Si substituting for Al at the coincidence interface of IrAl(110) with Ta-terminated WC-type TaN(0001), one solute atom per 1.14 nm², matched at 9:16 surface cells, rotated by 5.9°, TaN strained by -0.4% and -4.2%
functional: DFT (r2SCAN)
remark: not checked against measurements; an idealized interface, with no sites tried inside the TaN; the host has moments that may be an artifact; the conductor would break within itself first
surface segregation energy from a substitutional site in bulk IrAl to the TaN fracture surface (negative if favorable): 1.45 eV